First-principles data

Sc2Au4Zn5 (Fmmm), 197Au Mössbauer spectrum by r²SCAN -> quadrupole splitting (Au) -0.62 mm/s, field gradient Vzz (Au) -5.76 ×10²¹ V/m², field gradient's asymmetry (Au) 0.33